Computed values

| Formula | Symmetry | Case | Functional | Remark | Result |
|---|---|---|---|---|---|
| bixbyite In2O3 | - | vacancy-mediated Mg diffusion on the In sublattice, charge state -4 | HSE06 | The guest and the vacancy have formal charges of one sign, so they may repel, and be kept together only by the definition | migration barrier in all three dimensions 1.93 eV; highest transition-state energy among solute hops 1.57 eV |
| ScYO3 | Ibca | V_O, 16f lattice site located at 0.12, 0.11, 0.16 | DD-RSH-CAM | further charges may be stable | zero-phonon transition energy for hole capture by the q = +1 defect 4.26 eV; dFC (hole capture, initial charge state +1) 1.14 eV; average phonon energy for hole capture in charge state +1 56 meV; lower-bound Huang-Rhys factor for capture of a hole by the defect with charge +1 20.5; classical barrier for nonradiative hole capture in charge state +1 2.14 eV; vertical emission energy for radiative hole capture by the +1 state 3.12 eV |
| CaO2 | C2/c | F_O, equilibrated with the crystal's decomposition phases | r²SCAN with HSE06 band edges | - | E_form (EF at midgap) 0.65 eV |
| ordered Cd0.5Zn0.5Se(0 0 1) surface | P-4m2 | half a layer of Cd termination above Se, from the bulk band edges | r²SCAN+rVV10 | - | valence band maximum below the vacuum level 5.46 eV |
| Pt5P2(1 1 0) surface | C2/c | Pt termination above Pt and P | r2SCAN | - | vacuum work function 5.16 eV |
| ZrSc2N3 | P-3m1 | neutral V_Zr, Zr-rich limit | r2SCAN | - | unrelaxed defect formation energy 5.71 eV; change in total magnetic moment 0.0 μ_B |
| BaGeSi3O9 | P-6c2 | N_O, 6k site at (0.41, 0.26, 0.25) | HSE06 | - | (0/−) CTL above the VBM 2.29 eV; (0/−) CTL below the CBM 3.71 eV |
| AgZnGaS3 | Cm | Ag on Zn's site | r²SCAN with HSE06 band edges | - | (0/−) CTL above the VBM 0.53 eV; (0/−) CTL below the CBM 1.41 eV |
| cubic Sc2O3 | Ia-3 | Si on Sc's site next to a vacancy of Sc | HSE06 | the host may rearrange around Si_Sc–v_Sc(+3); another spin is within 0.1 eV | net spin magnetic moment ms at defect charge +3 1 μ_B |
| Zn4TeSe3 | P-43m | interstitial H, in the growth that favours it most | r²SCAN+rVV10 with HSE06 band edges | - | E_f(q = +1, EF = E_VBM) 0.93 eV; E_f(q = 0, EF = E_VBM) 2.70 eV; E_f(q = -1, EF = E_VBM) 3.34 eV |
| rhombohedral AlLaO3 | R-3c | nearest-neighbor V_O–V_O pair | r2SCAN | - | energy of the lowest-lying structure found with net charge +4 and pair distance 5.37 Å, referenced to the closest pair 0.15 eV |
| Ti2Hf2C3(2 0 1) surface | C2/m | Ti termination above C | r2SCAN | - | E_surf 2.34 J/m2 |